Simulation summary

Crystal	Space group	Case	expt.	Method	Result
rock-salt RbBr	Fm-3m	(110) surface, 14.5 Å film	bulk RbBr (rocksalt, Fm-3m): band gap 7.4 eV	PBEsol	calculated smallest valence-to-conduction band gap at the same k-point 3.788 eV
monoclinic ordered SnS<sub>1.5</sub>Se<sub>0.5</sub>	Pm, no. 6	2D slab, 2 layers	-	HSE06@PBE	electron affinity (EA) 5.04 eV